Computed values

r2SCAN+U predicts that Li4NiSbO6 (C2) has an electron effective mass along b of 3.8 m_0, an electron effective mass along a direction 15° from the reciprocal axis c* of 7.1 m_0 and an electron effective mass at 15° from the a axis of 37 m_0.
r2SCAN+rVV10 predicts that Ca5SbP2 (I4/mcm) has an in-plane electron effective mass m*ab of 0.49 m_0 and a conduction-band effective mass along c of 0.89 m_0.
r2SCAN+rVV10 gives La7ReCl12 (#148) an in-plane electron effective mass m*ab of 29 m_0 and a conduction-band effective mass along c of 0.72 m_0.
r²SCAN gives Cs3BiF7 (#8) an electron effective mass along the a axis of 4.2 m_0 and an electron effective mass along b of 16 m_0.
r²SCAN predicts that KCu2(SO4)2(OH)2 (#12) has an electron effective mass along b of 1.6 m_0.
r2SCAN+U+rVV10 gives In2CrSnBr6 (P-1) an electron effective mass at 21° from [11−1] of 0.47 m_0, an electron effective mass at 19° from [011] of 3.5 m_0 and an electron effective mass at 9° from the a axis of 6.7 m_0.
r²SCAN gives Cs2AgCuF6 (#139) an in-plane electron effective mass m*ab of 8.9 m_0 and a conduction-band effective mass along c of 0.56 m_0.
r2SCAN+rVV10 predicts that K8Br4Cl3 (C2/m) has an electron effective mass at 7° from the a axis of 1.4 m_0 and a me* perpendicular to that axis of 0.84 m_0.
r²SCAN gives RbNaBiF6 (P-31c) an in-plane electron effective mass m*ab of 12 m_0 and a conduction-band effective mass along c of 21 m_0.